Calculated properties

Compound; Space group; System; Theory; Remark; Result; experiment
InB₃O₆; Ibam; -; r2SCAN; -; "first-neighbor distance r(B–O) 1.34 angstrom; first-neighbor distance r(In–O) 2.31 angstrom"; -
Ni₂InAs; Pbcm; -; r2SCAN; -; calculated band gap 0.00 eV; -
NH₆AsO₄; I4̄2d; -; r2SCAN; -; E_f -0.91 eV atom⁻¹; formation enthalpy -251.47 kcal/mol, or -0.90873 eV/atom (298 K)
C₁₄H₁₂Cl₂N₂; P2₁/c; -; r2SCAN+rVV10 shifted to the HSE06 gap; -; "direct optical absorption onset E_onset at 1 μm⁻¹ 2.97 eV; calculated onset–gap separation (E_onset − E_gap) 0.04 eV; direct optical absorption onset E_onset at 10 μm⁻¹ 3.10 eV; direct absorption coefficient at 589 nm 0.00 per μm; ideal solar conversion efficiency of a 0.5 micron thick PV cell without phonon-assisted absorption 4.8 %"; -
Sc6NiIr5; Cmmm; 193Ir Mössbauer spectrum; r2SCAN; -; site-averaged isomer shift δ_IS (rel. to Ir metal) 1.33 mm/s; -
WMoTe2Se2; P-6m2; -; r2SCAN+rVV10; -; in-plane electron effective mass m*_ab 0.47 mₑ; -
CsNaU₂O₇; P4/mmm; -; r2SCAN; -; "average Bader volume of Cs 38.3 Å3; average Bader volume of Na 9.7 Å3; average Bader volume of U 14.5 Å3; average Bader volume of O 17.0 Å3"; -
LaYRu₄P₄; P4/mmm; -; r2SCAN; metallic, and in good metals electrons carry most of the heat; "bulk-to-shear modulus ratio 1.67; longitudinal wave speed c_L 5.80 km s⁻¹; transverse sound velocity 3.34 km s⁻¹; mean sound speed 3.71 km s⁻¹; Debye temperature T_D 433 K; κ_min 1.1 W/m-K"; -
RbMnSnBr5; C2/c; -; r2SCAN+U+rVV10 shifted to the HSE06 gap; -; "direct optical absorption onset E_onset at 1 μm⁻¹ 3.41 eV; calculated onset–gap separation (E_onset − E_gap) 0.19 eV; direct optical absorption onset E_onset at 10 μm⁻¹ 3.63 eV; direct absorption coefficient at 589 nm 0.00 per μm; ideal solar conversion efficiency of a 0.5 micron thick PV cell without phonon-assisted absorption 1.5 %"; -
Mg2Cu2In; P4/mbm; -; r2SCAN; -; "optical dielectric constant (real part, 633 nm) -31; imaginary part of the dielectric constant at a wavelength of 633 nm 18"; -
LaMg₅Sb₄; P3̄m1; -; r2SCAN+rVV10; -; "partial DOS of La 5d states at E_F per eV and La atom 1.09; partial DOS of La 4f states at E_F per eV and La atom 0.15; partial DOS of Sb 5s states at E_F per eV and Sb atom 0.012; partial DOS of Sb 5p states at E_F per eV and Sb atom 0.070"; -
CsRb2ScCl6; P21/c; -; r2SCAN+rVV10 shifted to the HSE06 gap; -; "static index of refraction (electronic only) 1.63; high-frequency relative permittivity 2.67; index of refraction n for 589 nm light 1.66; long-wavelength birefringence 0.007; birefringence (λ = 589 nm) 0.007; Abbe number V_d 40"; -